Simulation summary

compound, case, theory, result
gaseous MnF4⁻, "quintet, anion of: manganese tetrafluoride", ωB97X-D3(BJ), centre-to-ligand Mn–F distance 1.810 angstrom; smallest fluorine–manganese–fluorine angle 94 deg; maximum F-Mn-F angle 151 deg
gaseous MnF⁻, "sextet, anion of: manganese monofluoride", ωB97X-D3(BJ), d(Mn–F) 1.908 angstrom
gaseous MnF2, -, PBE0-D3(BJ), "R(Mn-F), central atom-ligand 1.787 angstrom; central Mn atomic charge from intrinsic atomic orbitals 1.43 e; Bader charge of the central Mn atom 1.50 e"